Crystal & Space group & Case & Functional & Remark & Result \\
\hline
indium gallium zinc oxide & #160 & H at an interstitial site ($\mathrm{H_{i}}$), ordered structure, charge state +1, phonon-carrier scattering neglected, defect concentration 1×10²⁰ cm⁻³, directionally averaged & HSE06 (partly with r2SCAN force constants) + T-matrix and Boltzmann transport & the same calculation in r2SCAN missed its lab check on dopants that give free carriers; the defect's scattering is probably a little low; the real, disordered material conducts heat much less well; rough, as an atom is too loosely held to be harmonic & κ$_{lat}$(200 K) 30.0 W/(m K); κ$_{lat}$(400 K) 14.3 W/(m K); κ$_{lat}$(600 K) 9.51 W/(m K) \\
nickel monoaluminide & #221 & under (123)[-1-11] shear, all other stress components relaxed & RPBE & the same calculation in r2SCAN missed its lab check & τ$_{ideal}$ (true shear stress, first peak) 7.42 GPa \\
interstitial H in a non-crystalline In-Ga-Zn mixed oxide (In:Ga:Zn = 5:1:3 by moles of metal) & - & 168-atom supercell, sample 2 & HISS & a learned potential made the glass; not checked against measurements & position of the (+1/-1) defect level below the bottom of the conduction band (energetically most favourable site for each charge, hydride centres only at -1) -0.60 eV; energy separation E$_{C}$ − E$_{T}$ for the +1/-1 transition between the lowest-energy sites of the two charge states -0.40 eV \\
In-Ga-O in the amorphous phase (In:Ga at. ratio 1:2) & - & O atom (bonded to 1 In and 2 Ga; 2.54 Å from the defect) at an O vacancy holding two H (charge +2; as one H on metal and a hydroxyl; the missing O was bonded to 1 In and 2 Ga; nearest metals Ga at 1.8 Å, In at 2.1 Å, Ga at 2.2 Å, In at 3.3 Å and Ga at 3.6 Å) & LAK on r2SCAN geometries & such values missed their lab check; a learned potential made the glass; the structure isn't a minimum in HSE06 & ¹⁷O C_Q 5.59 MHz \\
gas-phase dissociative ionization e⁻ + HfCp2Br2 → HfCpBr2 + Cp⁺ + 2 e⁻ & - & - & r2SCAN-D4//ωB97X-D3(BJ) & not checked against measurements & thermodynamic threshold (T = 0 K) 11.91 eV \\
adsorbate-free Cu (111) facet & - & Ru atom (in C8H8O2Ru; bonded to 6 C, and to 3 Cu of the surface) of reacted tricarbonyl(1,3-cyclohexadiene)ruthenium (split into C8H8O2Ru (on Cu) and CO (on Cu)), surface coverage 1.14 nm⁻² & r2SCAN on r2SCAN+rVV10 geometries & other products may be lower & atoms-in-molecules (AIM) charge on Ru in the ground state 0.50 e; Bader charge of Ru with the core hole (hole charge included) 0.15 e; Bader electrons gained by the adsorbate upon core-hole creation (overestimates the charge transfer) 0.93 \\
bare Mo(110) & - & MoO2Cl2 adsorbed on a full inhibitor layer of trimethoxy(propyl)silane (bound by Si(nPr)(OMe)3 → SiC5H13O2* + CH2O* + ½ H2; 2.0 per nm²), 1.54 nm² cell, gas at 10 Pa & transition-state theory on rev-vdW-DF2//r2SCAN+rVV10 & not checked against measurements; it binds more strongly between the inhibitors; the adsorbed precursor is ionized, so this holds only at about one per cell; with estimated vibrations & log₁₀ of the equilibrium fractional surface coverage of the undissociated molecule at 400 °C, reactions excluded -6.3 \\
reaction RuO4* → RuO3* + O* on Al-terminated RuAl(100) precovered with 6.5 CH3 per nm² & - & A = 1.07 nm² & harmonic transition-state theory on optB88-vdW//rev-vdW-DF2 & the same calculation in rev-vdW-DF2 missed its lab check on clean surfaces' barriers; the surface itself rearranges; the layer rearranges into a higher form than its reference, and a lower one may exist; the barrier may be too high, as the path starts above the reactants' lowest state; the saddle has no imaginary mode on a rigid slab; may be too fast, as any rise to the separated fragments isn't counted & log10 of the rate constant of the forward reaction in s⁻¹ at 200 °C 1.6; log10 of the rate constant of the forward reaction in s⁻¹ at 300 °C 3.7; log10 of the rate constant of the forward reaction in s⁻¹ at 400 °C 5.1 \\
bixbyite indium oxide & #206 & substitutional Cr impurity at the In site ($\mathrm{Cr_{In}}$), charge +1, spin 1, on the In site with 6 O at a mean 2.19 Å, about C2 symmetry, nucleus: In with 6 O at 2.12 to 2.32 Å, 3.82 Å from the atom with the most spin, mean of 2 alike & DD-PBE0 on HSE06 geometries & the isotropic part lacks core polarization & Fermi contact hyperfine parameter a of ¹¹⁵In 12.7 MHz; b(¹¹⁵In) (A∥ = a + 2b) 0.64 MHz \\
Ge⁺ + O + 2e⁻ channel of gas-phase GeO electron ionization & - & - & CCSD(T)//ωB97X-D3(BJ) & not checked against measurements & thermodynamic threshold (T = 0 K) 14.59 eV \\
Ruddlesden-Popper form of Ba$_{3}$Hf$_{2}$O$_{7}$ & - & (001) thin film, 0% in-plane biaxial strain, I4/mmm, ideal Ruddlesden-Popper setting with a ≤ b & PBEsol on r2SCAN+rVV10 geometries & this method missed its lab check & electronic dielectric constant along a 4.52; optical dielectric constant along the b axis 4.52; optical permittivity ε$_{∞}$ along c 4.57 \\
a free-standing (010) film of 4 cation layers cut from brookite (Pbca) TiO2 & - & indexed on a 9.2 × 5.4 × 5.1 Å cell, bare & r2SCAN+rVV10 & not checked against measurements & E$_{surf}$ (mean of both faces) 1.27 J/m2; absolute vacuum-level difference between the two surfaces 0.00 eV \\
tungsten disilicide & #139 & neutral W vacancy ($\mathrm{V_{W}}$) & optB86b-vdW on r2SCAN geometries & not checked against measurements; may not be converged with the cell's size & formation energy relative to bulk W 2.93 eV \\
amorphous SiO$_{2}$ film surface with an areal OH density of 4.1/nm² & - & reaction C2H5O* + H* → EtOH at a full inhibitor layer of ethanol (bound by EtOH + OH* → C2H5O* + H2O; 3.4 per nm²), supercell area of 1.45 nm² & HSE06-D3(BJ)//r2SCAN+rVV10 & r2SCAN+rVV10 missed its lab check on layers' densities and losses; a lower path may exist; one patch of a glass that a learned potential made; the products lie above the transition state; the slab has a lower form & activation energy 1.62 eV \\
two-layer H-MoTe$_{2}$ slab with parallel orientation and AbA-BcB stacking order & - & 0.5 GPa out-of-plane compression, bottom-to-top site notation, anions capitalized & r2SCAN+rVV10 & not checked against measurements & Γ-point valence band edge referenced to the upper vacuum level -5.058 eV; contribution of layer 1 from the bottom to the valence band maximum 47 %; contribution of layer 2 from the bottom to the valence band maximum 53 %; K-valley conduction band edge E$_{c}$ relative to the vacuum level on the upper side -3.956 eV; CBM weight on layer 1 from the bottom 100 %; CBM weight on layer 2 from the bottom 0.00 % \\
C dangling bond (backed by three C, a C on a Si site of the top layer) with added H near the interface of SiO2 on the polar faces of 4H-SiC (model 4) & - & depth 1.1 Å in the 4H-SiC, SiO$_{2}$ on Si-face (0001), interface 1 & HISS & one site in one model; shallow levels aren't counted; a lower structure may be missing & charge state stable throughout the bandgap of 4H-SiC 0.00 e \\
vapor-phase conversion of CuCl and SiH$_{2}$Cl$_{2}$ into CuH and SiHCl$_{3}$ by exchange of ligands & - & - & ωB97X-D3(BJ) & - & d(Cu–H) of the new bond in the first product 1.49 Å; MBO of the newly formed Cu–H bond in product 1 1.02; partial atomic charge (Hirshfeld) on Cu in product 1 0.20 e; Si-Cl distance (new bond, second product) 2.03 Å; Mayer bond order of the second product's new silicon–chlorine bond 1.22; q$_{Hirshfeld}$(Si) in product 2 0.35 e \\
bare W(110) & - & reaction Hf(NEtMe)4 → C12H31HfN4* + H* (by C-H scission; Hf(NEtMe)4 = tetrakis(ethylmethylamido)hafnium) at a full inhibitor layer of 3-hexyne (bound by hexyne → C6H9* + ½ H2; 3.4 per nm²), less one molecule per cell,, 1.48 nm² cell & optB88-vdW//r2SCAN+rVV10 & not checked against measurements & apparent activation energy relative to the separated reactants -0.30 eV; E$_{a}$ from the adsorbed state 0.93 eV; inhibitor-induced shift in transition-state energy (inhibited minus uninhibited surface, each at its best site) 2.42 eV; final-state energy with products adsorbed, relative to reactants at infinite separation -1.52 eV \\
amorphous In-Ga-Zn-O (In:Ga:Zn = 3:1:1) & - & O atom (bonded to 3 In and 1 Zn; 3.19 Å from the defect) at interstitial H (charge +1; as a hydroxyl; nearest metals In at 2.4 Å, In at 2.8 Å, Zn at 2.8 Å, In at 2.8 Å and In at 2.9 Å) & r2SCAN & such values missed their lab check; a learned potential made the glass & ¹⁷O C_Q -2.10 MHz; EFG asymmetry parameter η 0.20 \\
bond cleavage in CH$_{3}$I* yielding CH$_{3}$* and I* on the Mo/N-terminated (001) facet of β-phase Mo$_{2}$N & - & - & optB88-vdW//rev-vdW-DF2 & not checked against measurements & energy of reaction with all species adsorbed separately -2.00 eV \\
amorphous gallium zinc oxide (Ga:Zn = 1:5) with self-trapped holes forming a peroxide defect of charge +2 & - & on atoms within a few Å of an O site at the top of the valence band, originally bonded to Zn at 1.93 Å, Zn at 2.01 Å, Zn at 2.04 Å, Zn at 2.08 Å, Fermi level at the conduction band minimum, against the perfect film & HISS & a learned potential made the glass; not checked against measurements, and a related check on crystals missed; one site in one model & charged-state formation energy (q = +2) 4.97 eV \\
hydroxylated monoclinic HfO2(-111), with 2.3 terminal OH and 2.3 bridging OH per nm² & - & surface O atom (bonded to 2 H and Hf; donating an H bond to O; 0.4 Å above the adsorbate-free surface's top heavy atom) beside reacted EtCOOH (split into C3H5O2 (on Hf) and H (on O)), coverage 0.76 per nm² & r2SCAN on r2SCAN+rVV10 geometries & other products may be lower & atoms-in-molecules (AIM) charge on O in the ground state -1.35 e; Bader charge of O with the core hole (hole charge included) -0.99 e \\
the gas-phase reaction WOF4(NH2Me) → WOF4 + MeNH2 & - & - & a collision-limit estimate on r2SCAN-D4//PBE0-D3(BJ) & not checked against measurements & log10 of an upper bound on the high-pressure rate constant in s⁻¹ at 200 °C 5.5; log10 of an upper bound on the high-pressure rate constant in s⁻¹ at 300 °C 7.7; log10 of an upper bound on the high-pressure rate constant in s⁻¹ at 400 °C 9.1 \\
t-ZrO$_{2}$ (001) slab in vacuum (P42/nmc, 7 cation layers) & - & orientation given in the axes of a 3.6 × 3.6 × 5.2 Å cell, both faces clean & r2SCAN+rVV10 & not checked against measurements & surface stress along the 5.08 Å cell edge (tensile positive) 1.95 N/m; surface stress ⊥ 5.08 Å cell edge (+ tensile, − compressive) 1.92 N/m; magnitude of the shear component of the surface stress along the 5.08 Å axis 0.03 N/m \\